First-principles data

[PBE0] SnGe3Te4 (Cmmm, #65): calculated band gap = 0.0 eV
[WC] HfWSi (F-43m): calculated band gap = 0.0 eV